Compound, Symmetry, Case, experiment, Method, Remark, Result
ScZrGe, P4/nmm, "(001) face, 22.5 Å thick layer", -, HSE06 hybrid DFT, -, D(E) averaged from about 0.2 eV below to about 0.2 eV above EF 0.388 states/eV per atom
Mg5La4Y, P4/mmm, "(101) face, 11.4 Å thick layer", -, r2SCAN+SOC, -, workfunction 3.0 eV
pyrite-type PbO2, Pa-3, "Zn substituting for Pb (Zn_Pb), Zn doping level: 12.5%", -, r2SCAN+rVV10, -, net spin magnetic moment per cell 2.074 μ_B; maximum local spin moment 0.262 μ_B
HfZrO4, I4_1/amd, "(110) face, 7.1 Å thick layer", -, DFT-LDA, -, ionisation energy 5.4 eV
Au3Mg4, Fmmm, -, -, PET-MAD-S 1.6 (machine-learned potential), -, volume per atom 18 Å³/atom
Hf2CSb, R-3m, "(11-20) face, 10.1 Å thick layer", -, DFT (PBEsol), -, D(E) averaged from about 0.2 eV below to about 0.2 eV above EF 0.560 states/eV per atom
MgSc2Sn2, P4/mbm, "(100) surface, 7.4 Å film", -, DFT (PBEsol), -, D(E) averaged from about 0.2 eV below to about 0.2 eV above EF 0.722 states/eV per atom
Hf2Mn3Ga, P6_3/mmc, -, -, r2SCAN meta-GGA, -, unit-cell parameter a 4.925 Å; lattice constant c 8.182 Å; density 11.43 g/cm^3; average nearest-neighbour interatomic distance 2.532 Å; minimum nearest-neighbour distance 2.297 Å
Ca4IrCu, C2/c, "neutral Ca-on-Cu antisite, 24-atom cell", -, HSE06 hybrid DFT, -, D(E) averaged from about 0.4 eV below to about 0.4 eV above EF 0.513 states/eV per atom
K2SCl6, C2/m, -, -, PBEsol+D3, -, calculated smallest direct gap 2.240 eV
antifluorite Mg2Si, -, "(311) face, 5.7 Å thick layer", -, HSE12s, doubtful: it includes the strain energy of another functional's geometry, surface energy γ 1.3 J/m^2
hexagonal ZrO, P-62m, "B substituting for O (B_O), substituted fraction x = 1/18", -, HSE12, -, D(E) averaged from about 0.4 eV below to about 0.4 eV above EF 0.111 states/eV per atom
Zn3Mo2O9, P2_1/m, "Ti substituting for Mo (Ti_Mo) (site 2 of 2), substituted fraction x = 1/4", -, DFT (PBEsol), "doubtful: the moment doesn't fit the electron count, so bands are partly filled on this k-mesh", net spin magnetic moment per cell 1.839 μ_B; maximum local spin moment 0.244 μ_B
Bi4YIn3O12, P1, -, -, r2SCAN meta-GGA, doubtful, hole effective mass (harmonic mean over directions) 2.628 m_e
Ag2TeS2Se, Cc, "neutral vacancy on the Ag sublattice (V_Ag) (next to 3 S and 1 Se), supercell size: 48 atoms, reference: pure elements", -, SevenNet-0 (machine-learned potential), -, formation energy E_f 0.5 eV
CoCuAl3, R3m, "neutral vacancy on the Al sublattice (V_Al) (next to 9 Al and 3 Cu), supercell size: 35 atoms, reference: pure elements", -, HSE06 hybrid DFT, doubtful: it includes the strain energy of another functional's geometry, formation energy E_f 0.9 eV
CaCu2O3, Pmmn, "F substituting for O (4-fold site), 1 in 24", -, DFT-LDA, -, D(E) averaged from about 0.4 eV below to about 0.4 eV above EF 0.303 states/eV per atom
Mg2YSi2, P2/m, "Sn substituting for Si (Sn_Si), substituted fraction x = 1/12", -, r2SCAN meta-GGA, -, substitutional energy 0.5 eV
Na2TiNi2S4, C2/m, "(010) face, 5.2 Å thick layer", -, HSE06 hybrid DFT, -, maximum local spin moment 1.120 μ_B
In2Ge2O7, I41/amd, -, In2Ge2O7 (C2/m): band gap 4.43 eV, HSE06 hybrid DFT, -, calculated widest DOS gap near the Fermi level EF 3.062 eV; calculated gap between the highest occupied and lowest unoccupied levels 3.062 eV
In3Se2, R-3m, "neutral Ar interstitial, 35-atom cell", -, DFT (PBEsol), -, D(E) averaged from about 0.4 eV below to about 0.4 eV above EF 0.270 states/eV per atom
Ir3CuZn4, I4/mmm, -, -, rev-vdW-DF2, -, D(E) averaged from about 0.2 eV below to about 0.2 eV above EF 0.390 states/eV per atom
LiZrAu4, F-43m, -, -, MACE-MPA-0 (machine-learned potential), -, arithmetic mean of the Voigt and Reuss shear moduli 27.80 GPa; isotropic Young's modulus in the Voigt–Reuss–Hill (VRH) scheme 76.82 GPa; elastic stiffness constant C11 130.5 GPa; elastic stiffness constant C12 97.30 GPa; elastic stiffness constant C44 39.24 GPa; highest zone-center phonon frequency of the computed cell 221.8 cm-1
Ta2Sn3S2Se8, P3m1, "Br substituting for S (next to 3 Ta), 1 in 6", -, HSE06+D3(BJ), -, D(E) averaged from about 0.4 eV below to about 0.4 eV above EF 0.218 states/eV per atom